LDA + Kubo-Greenwood on PBEsol geometries predicts that amorphous-phase Ni60Al15O25 (rapidly quenched liquid, ferromagnetic starting configuration, no atomic motion, two spin channels as parallel conductors) (remark: the same calculation in PBEsol missed its lab check on glasses; spin mixing could raise it; its elements have begun to separate, so it may depend on the cell's size; a learned potential made the glass) has a ρ0 of 203 uOhm cm. DD-r²SCAN predicts that Mn on Ga's site next to a vacancy of N in wurtzite GaN (P63mc) (net spin 4 μB at charge +3 and 3 μB at charge +2) (remark: a lower electronic state was found; such values missed their lab check) has an emission bandwidth at 0 K for electron capture by a center of charge +3 of 0.37 eV. PBEsol predicts that fluorine at the Σ5 [001](310) symmetrical tilt grain boundary in fcc aluminum (solute coverage of 0.99 nm⁻²) (remark: the same calculation in r2SCAN missed its lab check) has a min. E_seg, E(most stable segregation site) − E(most stable site in bulk Al) of -0.55 eV. r2SCAN gives CuAl2 (copper dialuminide) (I4/mcm, no. 140) (C16 phase, under uniaxial tensile stress along [001]) a spacing of the Cu-Cu neighbours stretched most by the load at 6.9% strain in tension of 2.569 angstrom and a spacing of the Cu-Cu neighbours stretched most by the load at 7.5% strain in tension of 2.584 angstrom. transition-state theory with Eckart tunneling on ωB97M-V//ωB97X-D3(BJ) predicts that the gas-phase reaction RuCl2(CO)3 + HCOOH → Ru(HCOO)Cl(CO)3 + HCl (remark: this method missed its lab check on rates; overstated, as the saddle lies below the reactants) has a log₁₀ of the second-order rate constant (cm³ molecule⁻¹ s⁻¹) in the infinite-pressure limit at 100 °C of -10.1, a log₁₀ of the second-order rate constant (cm³ molecule⁻¹ s⁻¹) in the infinite-pressure limit at 200 °C of -11.1, a log₁₀ of the second-order rate constant (cm³ molecule⁻¹ s⁻¹) in the infinite-pressure limit at 300 °C of -11.8 and a log₁₀ of the second-order rate constant (cm³ molecule⁻¹ s⁻¹) in the infinite-pressure limit at 400 °C of -12.2. harmonic transition-state theory on RPBE//rev-vdW-DF2 predicts that CH3CH2OH* → CH3CH2O* + H* on EtCp-precovered Rh(111) (1.9 EtCp/nm²) (surface cell area 1.57 nm²) has a log10 of the backward rate constant in site⁻¹ s⁻¹ at 300 °C and unit coverages of 4.9. DD-PBE0 on HSE06 geometries predicts that the Ru_Al defect in α-aluminum(III) oxide (R-3c, no. 167) (charge +2, spin 3/2, about C3 symmetry, nucleus: O with 4 Al at 1.85 to 2.00 Å, 3.48 Å from the atom with the most spin, mean of 3 alike) has an isotropic ¹⁷O hyperfine constant A_iso of -0.63 MHz, a ¹⁷O dipolar hyperfine coupling T (A∥ = a_iso + 2T) of -0.51 MHz, an e²qQ/h for ¹⁷O of 2.29 MHz and a Voronoi spin population of the atom of 0.004 electrons. ωB97M-V//ωB97X-D3(BJ) predicts that gaseous Ni(dmae) (name: (2-dimethylaminoethoxo)nickel) (remark: not checked against measurements) has an adiabatic ionisation potential (AIP) of 6.48 eV. PBEsol on HSE06 geometries gives the Mn_Ga defect in monoclinic gallium sesquioxide (charge -1, spin 5/2, on the Ga site with 6 O at a mean 2.00 Å, about Cs symmetry, nucleus: Ga with 4 O at 1.84 Å, 3.49 Å from the atom with the most spin, mean of 2 alike) (remark: the isotropic part lacks core polarization) a ⁶⁹Ga isotropic hyperfine coupling of 6.00 MHz and a dipolar hyperfine coupling T(⁶⁹Ga) (A∥ = A_iso + 2T) of 0.36 MHz. LC-ωPBE-D3(BJ)/SMD//B3LYP-D4 predicts that the aqueous cleavage of the Si-O bond of Si-OH at a corner of the cube Si8O12, whose other corners bear H (a cluster model of SiO2) by H3PO4 (3 extra explicit H2O, [etchant] = 1 M, associative alternative to the lowest pathway found) (remark: this method missed its lab check) has an activation free energy at 25 °C (largest rise from the reactants or any earlier minimum) of 73.0 kJ/mol. LAK with a full core hole on r²SCAN geometries predicts that an O atom (neighbours Ga at 1.83 Å (which has 5 O), Zn at 1.90 Å (4 O), Zn at 1.91 Å (4 O)) in a-InGaZnO4 (low density, 5.53 g/cc) (no defects, quench #7, broadening = 1 eV, energy calibrated to expt. ZnO peak) (remark: such values missed their lab check; a learned potential made the glass) has an oxygen K-edge XAS onset (0.25 Mb cross-section threshold) of 531.91 eV, a centroid energy of the O K-edge absorption spectrum between 528 and 548 eV of 538.73 eV, an O K-edge XAS peak position (1st of 3 peaks) of 534.1 eV, an absorption peak position E_peak at the O K edge (peak 2 of 3) of 536.4 eV and an O K-edge XAS peak energy E_peak (3rd of 3) of 541.4 eV. r²SCAN on HSE06 geometries gives N on O's site next to N on O's site in ZrSiO4 (I41/amd) (charge -1, spin 1/2, about C1 symmetry, nucleus: Zr with 2 N at 2.04 to 2.26 Å and 6 O at 2.17 to 2.38 Å, 2.26 Å from the atom with the most spin) (remark: this charge is never the stable one; the isotropic part lacks core polarization; in a test radical the isotropic part was over 25% off the all-electron value) a ⁹¹Zr anisotropic hyperfine coupling constant b (A∥ = a + 2b) of 0.53 MHz. ωB97M-V/SMD//B3LYP-D4 with no outer waters predicts that the aqueous equilibrium [Ba(H2O)9]²⁺ + C10H12N2O8⁴⁻ ⇌ [Ba(C10H12N2O8)(H2O)2]²⁻ + 7 H2O (ligand, in any protonation state: ethylenediaminetetraacetate) (remark: this method missed its lab check; the method's mean absolute error on like measurements is 9.3 log units) has a base-10 logarithm of the binding constant K at 25 °C of 25.5 and a standard Gibbs free energy of reaction at 25 °C of -145.4 kJ/mol. LAK on r²SCAN geometries predicts that an O atom (bonded to 3 In and 1 Zn; 3.79 Å from the defect) at interstitial H (charge +1; as a hydroxyl; nearest metals Zn at 2.4 Å, Zn at 2.4 Å, In at 2.5 Å, In at 2.6 Å and Ga at 2.7 Å) in amorphous mixed oxide of indium, gallium and zinc in the atomic proportions 2:1:2 (remark: such values missed their lab check; a learned potential made the glass) has a ¹⁷O C_Q of 2.26 MHz. r²SCAN+rVV10 gives the band of the up-and-down vibration of H bonded to three Co (one mode per cell) at the reacting site after the step aniline → NHPh* + H* (aniline dissociates at a bond to H) on clean Co(0001) (cell area 0.8 nm²) (remark: not checked against measurements; the product may have lower forms) an IR intensity per cell with the field normal to the surface of 1.9 km/mol. HSE06-D3//r²SCAN+rVV10 predicts that SiMe3(NMe2) adsorbed on α-cristobalite SiO2(101) with 4.9 OCH3 per nm² (coverage 0.61 per nm², reacted: split into SiC3H9 (on O) and C3H9N (with CH3 from the surface, unbound), 1 Si-N bond opened) (remark: not checked against measurements; other products may be lower) has an energy of reactive adsorption from the gas phase, negative for exothermic adsorption of -1.73 eV. ωB97M-V/SMD//B3LYP-D4 predicts that Si–O bond cleavage in Si(OSiH3)(OH)F-OSiH3 (SiO2 cluster model) by HF2⁻ and NH4⁺ in aqueous solution (1 M pre-complexed etchant, +3 explicit H2O, associative route) (remark: this method missed its lab check; the change with temperature is unreliable) has an activation free energy at 80 °C (largest rise from the reactants or any earlier minimum) of 52.0 kJ/mol and a base-10 logarithm of the per-bond Eyring rate in s⁻¹ at 80 °C and a pre-associated etchant concentration of 1 mol L⁻¹ of 5.2. RPBE//rev-vdW-DF2 gives SiH3/Mo(321) with 1.8 acac nm⁻² preadsorbed (1.67 nm² cell, acac: acetylacetonate) (remark: the same calculation in rev-vdW-DF2 missed its lab check on clean surfaces; the layer has a lower arrangement that the search missed) a formation energy relative to SiH4(g) and H2(g) of -1.98 eV. HSE06 gives a Ca_Al-Hf_Al pair in wurtzite aluminium nitride (charge +1, spin 1/2, about C1 symmetry, nucleus: Ca with 5 N at 2.16 to 2.76 Å, part of the defect, 2.19 Å from the atom with the most spin) (remark: the isotropic part lacks core polarization) an isotropic ⁴³Ca hyperfine coupling a of -17.9 MHz and an anisotropic ⁴³Ca hyperfine constant b (A∥ = a + 2b) of -8.93 MHz. r²SCAN ΔSCF on r²SCAN+rVV10 geometries gives an N atom (in C8H24N4Ta; bonded to 2 C and Ta; one of 3 alike) of the adsorbed product of the step O-H* + Ta(NMe2)5 → O-Ta(NMe2)4* + HNMe2 on OH-terminated m-HfO2(-111) (terminal OH: 2.3 nm⁻², bridging OH: 2.3 nm⁻²) (coverage 0.76 × 10¹⁴ cm⁻²) (remark: its lab check passed, but had no case like this; the product may have lower forms) a N 1s core ionization energy (relative to the vacuum level of the surface with no adsorbate, calibrated using one experimental peak) of 403.00 eV. ωB97M-V/SMD//B3LYP-D4 gives the intermediate in the aqueous cleavage of the Si-O bond of Si(OH)3-OSi(OH)3 (a cluster model of SiO2) by acid hydrolysis with H3O⁺ (6 further explicit waters, etchant at 1 mol/L, associative path; at this point: adduct) a Si–O(leaving group) Wiberg bond index of 0.67, an IAO atomic charge at the Si centre of 1.89 e and an IAO partial charge of the leaving oxygen atom of -1.02 e. rev-vdW-DF2 gives an adlayer of hfac on Al/Cu-terminated η2-CuAl(001) (axes b < c < a) (1.48 nm² cell, hfac: hexafluoroacetylacetonate) a work function at a coverage of 2.7 per nm² of 4.98 eV and a Bader net charge per adsorbed species (mean) at 2.7/nm² of -1.49 e. r²SCAN+rVV10 predicts that the reaction SiH3(g) + H* → SiH4(g) (abstraction by a radical) at a surface C atom on H-terminated diamond(111) (0.88 nm² surface cell) (remark: this method missed its lab check on barriers) has an Ea from the adsorbed state of 0.55 eV, an ETS relative to separated reactants of 0.37 eV, a reverse activation energy from the adsorbed products of 0.13 eV and an overall energy barrier including desorption (largest rise from any state to a later one) of 0.59 eV. r²SCAN+rVV10 on rescaled rev-vdW-DF2 geometries gives one Hf_N substitutional defect in the outermost atomic plane of the ε-TaN(10-11) surface with N termination (structural relaxation displaces hafnium from the site) (remark: the same calculation in rev-vdW-DF2 missed its lab check on pure metals; reference state: metastable, as a structure with a displaced host atom lies over 1 eV lower) an energy of the impurity at this site relative to the same kind of site 4.8 Å deep (negative means more stable here) of -8.22 eV.